DFT results

Q: What does DD-r2SCAN give for the S_O–V_Zn complex in wurtzite ZnO (ground-state configuration in each charge state) (remark: not checked against measurements)?
A: The charge-state transition level (0/+1) referenced to the VBM is 1.44 eV, the pressure derivative of the (+1/0) level position above the valence-band maximum is -25 meV/GPa and the pressure coefficient of E_C − ε(+1/0) is 40 meV/GPa.

Task: estimate the PBEsol on r2SCAN geometries result for densified glassy SiO2 with a single Mo interstitial (in charge state 0, mean value across supercells) (remark: not checked against measurements; the glass is a bond-switching model).
Answer: barrier to diffuse 10 Å from its lowest-energy site 2.22 eV

Q: What does HSE06 on r2SCAN geometries give for an O atom (bonded to 1 In and 3 Zn; 2.95 Å from the defect) at an O vacancy holding two H (charge 0; as two H on metals; the missing O was bonded to 4 In; nearest metals In at 2.2 Å, In at 2.3 Å, In at 2.4 Å, In at 2.8 Å and Zn at 3.0 Å) in amorphous 2:1:3 indium-gallium-zinc oxide (remark: such values missed their lab check; a learned potential made the glass)?
A: The ¹⁷O QCC (C_Q) is -1.81 MHz.

Q: What does optB88-vdW//rev-vdW-DF2 give for the dissociation of adsorbed HCOOH to adsorbed HCO and OH on the Ru(0001) surface with CH2CHCHCH2 preadsorbed at a coverage of 2.0 nm⁻² (simulation cell of 1.02 nm² in the surface plane) (remark: the same calculation in rev-vdW-DF2 missed its lab check on clean surfaces' barriers)?
A: The activation energy (E_a) relative to the adsorbed reactant state is 0.34 eV and the coverage-induced shift of the transition-state energy from its clean-surface value, both relative to the gas phase is 0.00 eV.

Task: estimate the HSE06 on r2SCAN+rVV10 geometries result for a vacuum-separated Hf0.5Zr0.5O2 (010) slab containing 4 cation planes and constructed from the non-centrosymmetric orthorhombic structure (space group Pca2_1) (P ∥ c, alternating Hf/Zr planes, 2 H2O(ads)/27 Å² on each face) (remark: not checked against measurements; sensitive to the arrangement of H; the k-mesh can miss a band edge).
Answer: electron affinity E_vac − E_C (bulk E_C, avg. of both faces) 2.30 eV

Q: What does HSE06 on r2SCAN geometries give for an O atom (bonded to 3 In; 3.25 Å from the defect) at interstitial H (charge -1; as H on metal; nearest metals Zn at 1.6 Å, Zn at 1.6 Å, In at 2.9 Å, In at 2.9 Å and In at 3.2 Å) in amorphous In-Zn oxide (In:Zn = 1:1) (remark: such values missed their lab check; a learned potential made the glass; usually not the lowest form at this charge; includes a lasting rearrangement of the glass)?
A: The ¹⁷O QCC (C_Q) is 5.69 MHz.

Task: estimate the GGA-PBEsol result for Nb on Hf's site in a stack of monoclinic HfO2(010) between Mo(110) electrodes (2.4 Å from the electrode's outer plane at interface 1, at a site bonded to 1 Mo + 5 O, 9.4×10¹³ per cm²) (remark: one site in one model; includes another atom's leaving its site; only its sign was checked against measurements).
Answer: change in the barrier to electrons at the gate electrode (positive when the effective work function goes up) 0.05 eV

Task: estimate the r2SCAN on r2SCAN+rVV10 geometries result for an N atom (bonded to 2 C and Zr) of intact adsorbed Zr(NMe2)4 on clean W(110) (adsorbate coverage of 0.88 per nm²) (remark: at best metastable, as a reacted form is lower; the hole is probably overscreened in this small cell; a charge-transfer final state, so the main line may lie higher).
Answer: Bader charge on N in the core-hole state, including the charge of the hole -1.20 e and adsorbate Bader electron gain in the core-hole state (overstates charge transfer) 0.77

Q: What does HSE06 give for Cd on Ga's site next to Mg on Ga's site in wurtzite GaN (P63mc) (net spin 2 μB at charge 0 and 1 μB at charge -1) (remark: such energies were too low in their lab check)?
A: The vertical emission energy for radiative electron capture at charge state 0 is 2.48 eV and the vertical excitation energy from the VBM to the defect level, initial charge state 0 is 0.74 eV.

Task: estimate the B3LYP-D4/C-PCM result for the third intermediate in the aqueous cleavage of the Si-N bond of SiF3-N(SiH3)2 (a cluster model of silicon nitride) by acetic acid (3 further explicit waters, etchant at 1 mol/L, associative path; at this point: adduct).
Answer: Si–N_LG distance (LG: leaving group) 1.975 angstrom, d(Si–O) of the new bond 1.637 angstrom and entering group–reaction centre–leaving group bond angle 89 °

Task: estimate the r²SCAN result for an In atom (bonded to 5 O; 2.98 Å from the defect) at interstitial H (charge +1; as a hydroxyl; nearest metals In at 2.6 Å, In at 2.7 Å, In at 2.8 Å, In at 2.9 Å and In at 3.0 Å) in amorphous ternary oxide containing indium and zinc in a mole ratio of 5 to 1 (remark: not checked against measurements; a learned potential made the glass; without the cell's charged background, about 0.2 eV higher per unit of positive charge; with the core hole its sign may differ).
Answer: initial-state ΔBE(In 1s) vs. the In mean in the defect-free film 0.07 eV and In 1s BE shift (initial state only, same atom, defective minus pristine) 0.16 eV

Task: estimate the r2SCAN ΔSCF on r2SCAN+rVV10 geometries result for an O atom (bonded to Mo) of intact adsorbed MoOCl4 on bare (-111) surface of monoclinic HfO2 (adsorbate coverage of 0.76 per nm²) (remark: not checked against measurements).
Answer: initial-state contribution to the oxygen 1s chemical shift from oxygen bonded to molybdenum in MoOCl4 vapour -1.00 eV

Q: What does r²SCAN give for a Ga atom (bonded to 4 O; 3.98 Å from the defect) at an O vacancy holding one H (charge +1; as H on metal; the missing O was bonded to 1 Ga and 3 Zn; nearest metals Zn at 1.6 Å, Ga at 2.3 Å, Zn at 2.5 Å, Ga at 3.0 Å and Zn at 3.2 Å) in amorphous 1:3:6 indium-gallium-zinc oxide (remark: not checked against measurements; a learned potential made the glass; without the cell's charged background, about 0.2 eV higher per unit of positive charge; with the core hole its sign may differ)?
A: The initial-state ΔBE(Ga 1s) vs. the Ga mean in the defect-free film is 0.22 eV and the Ga 1s BE shift (initial state only, same atom, defective minus pristine) is -0.04 eV.

Task: estimate the HISS result for V_O with SH added, near the amorphous SiO2/amorphous InGaZnO4 interface (d_int = 0.8 Å (in a-InGaZnO4, from interface #1)) (remark: one site in one model; a lower structure may be missing; the passivant doesn't stay bonded at the defect; includes a wider rearrangement of the stack; an unsure charge correction; not checked against measurements).
Answer: passivation reaction energy (negative if exothermic) exchanging atoms with orthorhombic S8 and H2 molecules (Fermi level at mid-gap of amorphous InGaZnO4) -2.98 eV and passivation reaction energy with H2S as source and 1/2 H2 as by-product, E_F at mid-gap of amorphous InGaZnO4 (negative if exothermic) -2.48 eV

Task: estimate the LAK on r2SCAN geometries result for an O atom (bonded to 1 In and 2 Ga; 3.09 Å from the defect) at an O vacancy (charge +2; the missing O was bonded to 2 In and 1 Ga; nearest metals In at 1.6 Å, Ga at 2.6 Å, In at 2.6 Å, Ga at 3.1 Å and Ga at 3.6 Å) in amorphous ternary oxide containing indium and gallium in a mole ratio of 1 to 2 (remark: such values missed their lab check; a learned potential made the glass; includes a lasting rearrangement of the glass).
Answer: ¹⁷O QCC (C_Q) 5.81 MHz

Q: What does r2SCAN+rVV10 give for the band of the antisymmetric N-H stretch of NH2 bonded to Hf (one mode per cell) at the reacting site after the step O-HfBr3* + NH3 → O-HfBr2(NH2)* + HBr (earlier: HfBr4 binds at O-H and loses Br as HBr) on α-cristobalite SiO2(101) slab bearing 4.9 single silanols (≡Si-OH) per square nanometer of surface (lateral cell size 1.6 nm²) (remark: the product may have lower forms)?
A: The average length of the bonds undergoing the stretching vibration is 1.015 angstrom and the longitudinal Cartesian force constant between the bonded atoms is 41.2 eV/Å².